With PBEsol+D3, we obtain for AgLi₄Cl₅ (space group R3̄m, rhombohedral) (remark: without LO-TO splitting) a maximum zone-center phonon frequency (no LO-TO splitting) of 439 cm⁻¹.
With HSE06+D3, we obtain for AlRhCl₆ (space group C2, monoclinic) (remark: without LO-TO splitting) a maximum zone-center phonon frequency (no LO-TO splitting) of 391 cm⁻¹.
With SG4, we obtain for Zr2CdZn6 (space group P6/mmm) (remark: without LO-TO splitting) a maximum zone-center phonon frequency (no LO-TO splitting) of 227 cm⁻¹.
With DFT (r2SCAN), we obtain for Lu₂SrSe₄ (space group Fd3̄m, cubic) (remark: without LO-TO splitting) a maximum zone-center phonon frequency (no LO-TO splitting) of 201 cm⁻¹.
With DFT (r2SCAN), we obtain for ZnCd₄Te₅ (space group R3m, rhombohedral) (remark: without LO-TO splitting) a maximum zone-center phonon frequency (no LO-TO splitting) of 182 cm⁻¹.
With hybrid DFT (HSE06), we obtain for MoSi (space group P4/nmm) (remark: without LO-TO splitting) a maximum zone-center phonon frequency (no LO-TO splitting) of 399 cm⁻¹.
Calculations on NiNb₄ (space group Fmmm, orthorhombic) with SevenNet-l3i5 (machine-learned potential) (remark: doubtful: it relaxed to a cell whose proportions differ from the given one's by over 8%; without LO-TO splitting) yield a maximum zone-center phonon frequency (no LO-TO splitting) of 182 cm⁻¹.
With hybrid DFT (HSE06), we obtain for Cd₂Ir₃Zr₂ (space group R3̄m, rhombohedral) (+2.4% uniaxial strain along [1-100]) (remark: without LO-TO splitting) a maximum zone-center phonon frequency (no LO-TO splitting) of 203 cm⁻¹.
Calculations on GaCd₂LiTe₄ (space group I4̄2m, tetragonal) (at 6 GPa) with DFT (PBEsol) (remark: without LO-TO splitting) yield a maximum zone-center phonon frequency (no LO-TO splitting) of 426 cm⁻¹.
With HISS, we obtain for Al₂CuSc (space group P4/mmm, tetragonal) (remark: without LO-TO splitting) a maximum zone-center phonon frequency (no LO-TO splitting) of 363 cm⁻¹.
Calculations on InSbS3 (space group Cmc21) (on the lattice of InSbSe3) with r²SCAN+D3(BJ) (remark: without LO-TO splitting) yield a maximum zone-center phonon frequency (no LO-TO splitting) of 287 cm⁻¹.
With PET-OMat-S (machine-learned potential), we obtain for MnGaP2O8 (space group C2) (on the lattice of AlGaP2O8) (remark: without LO-TO splitting) a maximum zone-center phonon frequency (no LO-TO splitting) of 1085 cm⁻¹.
Calculations on LaNiAs (space group P63/mmc) with PET-OMat-S (machine-learned potential) (remark: without LO-TO splitting) yield a maximum zone-center phonon frequency (no LO-TO splitting) of 220 cm⁻¹.
With DFT (PBEsol), we obtain for SnGa₂Ni₂ (space group P3̄m1, trigonal) (-1.5% biaxial strain in the (0001) plane) (remark: without LO-TO splitting) a maximum zone-center phonon frequency (no LO-TO splitting) of 260 cm⁻¹.
With DFT (r2SCAN), we obtain for GaAlB2N4 (space group R3m) (-1% biaxial strain in the (0001) plane) (remark: without LO-TO splitting) a maximum zone-center phonon frequency (no LO-TO splitting) of 1168 cm⁻¹.
Calculations on GaInPSb (space group P3m1, trigonal) with PBEsol+D3 (remark: without LO-TO splitting) yield a maximum zone-center phonon frequency (no LO-TO splitting) of 335 cm⁻¹.
With DFT (r2SCAN), we obtain for VZnAgO₄ (space group I4̄, tetragonal) (+1.6% biaxial strain in the (100) plane, other dimensions held) (remark: without LO-TO splitting) a maximum zone-center phonon frequency (no LO-TO splitting) of 845 cm⁻¹.
With DFT (PBEsol), we obtain for double perovskite Cs2AgInF6 (space group Fm-3m) (remark: without LO-TO splitting) a maximum zone-center phonon frequency (no LO-TO splitting) of 472 cm⁻¹.
Calculations on HfBa₂S₂Se₂ (space group I4/mmm, tetragonal) (+2.4% biaxial strain in the (001) plane) with rVV10+SOC (remark: without LO-TO splitting) yield a maximum zone-center phonon frequency (no LO-TO splitting) of 291 cm⁻¹.
Calculations on WGe₂ (space group I4/mmm, tetragonal) (+1% uniaxial strain along [110]) with optB88-vdW (remark: without LO-TO splitting) yield a maximum zone-center phonon frequency (no LO-TO splitting) of 250 cm⁻¹.
Calculations on Ti₂SiC (space group P4/mmm, tetragonal) (+1% uniaxial strain along [100]) with DFT (r2SCAN) (remark: without LO-TO splitting) yield a maximum zone-center phonon frequency (no LO-TO splitting) of 538 cm⁻¹.
Calculations on In₅Ag (space group P4/mmm, tetragonal) with DFT (r2SCAN) (remark: without LO-TO splitting) yield a maximum zone-center phonon frequency (no LO-TO splitting) of 108 cm⁻¹.
With DFT (r2SCAN), we obtain for CdZnSi2As4 (space group I-4) (+1% biaxial strain in the (100) plane) (remark: without LO-TO splitting) a maximum zone-center phonon frequency (no LO-TO splitting) of 388 cm⁻¹.
With DFT (PBEsol), we obtain for Ge3Si (space group R-3m) (remark: without LO-TO splitting) a maximum zone-center phonon frequency (no LO-TO splitting) of 461 cm⁻¹.